structural model 2 of SiO2 on (001)-oriented Si, Si atom (bonded to 1 H at 1.48 Å, 2 O at 1.61 to 1.64 Å and 1 Si at 2.36 Å; bonded to the added H; 0.6 Å into the Si from the interface) at a regular Si-Si bond with added 2 H (charge 0; 1.3 Å into the Si from the interface) in a stack; HSE06 ΔSCF (remark: atoms' shifts narrowly missed their lab check; one small model of the interface; atoms move off their sites; the named bond stays whole, and another breaks; the frozen core made Si's shifts 12% too large in test molecules); core-level Si 2p binding-energy shift (relative to the same atom without the defect) 0.09 eV
clean (001) face of TiSi2 in the C54 structure, surface Ti atom (bonded to 8 Si, and to O of the adsorbate; level with the adsorbate-free surface's top heavy atom; one of 2 alike) beside intact adsorbed acetic acid, coverage 0.64 × 10¹⁴ cm⁻²; r²SCAN ΔSCF on r²SCAN+rVV10 geometries (remark: its lab check passed, but had no case like this; the thin slab distorts; the surface is metastable, as it has a lower form; its calibration, in a metal, may not carry over); core-level Ti 2p3/2 binding energy (from the Fermi level, calibrated to one measured line) 453.90 eV